PET-MAD-S 1.6 (machine-learned potential) predicts that GaAl2B2Sb5 [R3m] has a formation energy of 0.13 eV per atom.

r²SCAN predicts that GaAuSc [P6̄2m] has a formation energy of -0.81 eV per atom.

SCAN gives BaSb [P6₃/mmc] (remark: doubtful: it includes the strain energy of another functional's geometry) a formation energy of -1.11 eV per atom.

PBEsol gives Zn₄Mg₃Te₇ [Cm] a formation energy of -0.57 eV per atom.

r2SCAN+rVV10 gives Ca2MnI6 [P-31m] a formation energy of -1.75 eV per atom.

HSE06 gives Ga₂AuAgLa [P4/nmm] a formation energy of -0.56 eV per atom.

HSE06 gives TeSe [P1] (remark: doubtful: it includes the strain energy of another functional's geometry) a formation energy of 0.06 eV per atom.

PBEsol gives V₂Ce [P6/mmm] a formation energy of 0.57 eV per atom.

MACE-MPA-0 (machine-learned potential) predicts that CrTa₂S₆ [P3̄1m] (remark: doubtful: it includes the strain energy of another functional's geometry) has a formation energy of -0.90 eV per atom.

GAM gives Al₂NiMn [P4/mmm] a formation energy of -0.49 eV per atom.

rSCAN gives ZnMnPbF₆ [P312] (remark: doubtful: it includes the strain energy of another functional's geometry) a formation energy of -2.72 eV per atom.

PET-OMat-S (machine-learned potential) gives ZnHgSSe [P6₃mc] a formation energy of -0.43 eV per atom.

r²SCAN predicts that CoMoSi₄ [R3̄m] has a formation energy of -0.21 eV per atom.

HSE06 gives BiInHg₂Sr [C2/m] (remark: doubtful: it includes the strain energy of another functional's geometry) a formation energy of -0.39 eV per atom.

OFR2 predicts that Pt₃Zr₂Mg₂ [R3̄m] (remark: doubtful: it includes the strain energy of another functional's geometry) has a formation energy of -0.88 eV per atom.

r²SCAN predicts that AlGaNi₂CoFeHf₂ [Pmm2] has a formation energy of -0.50 eV per atom.

LDA gives GeSi₅N₈ [I4̄] a formation energy of -1.15 eV per atom.

r²SCAN gives MoNb₂As₆ [C222] a formation energy of -0.14 eV per atom.

LAK gives AuNb [P4/mmm] a formation energy of -0.05 eV per atom.

PET-OMat-S (machine-learned potential) gives AlTiLa₂Se₆ [Fm3̄m] a formation energy of -1.20 eV per atom.

SCAN gives VNb₂Ta₂N₅ [P6̄m2] (remark: doubtful: it includes the strain energy of another functional's geometry) a formation energy of -1.25 eV per atom.

r2SCAN+rVV10 gives Tl₃AsSeS₂ [Cm] a formation energy of -0.41 eV per atom.

rSCAN predicts that TiHfPb₂O₆ [Fm3̄m] (remark: doubtful: it includes the strain energy of another functional's geometry) has a formation energy of -2.71 eV per atom.

HSE06 gives Mo₂HfS₈ [C2/m] (remark: doubtful: it includes the strain energy of another functional's geometry) a formation energy of -0.46 eV per atom.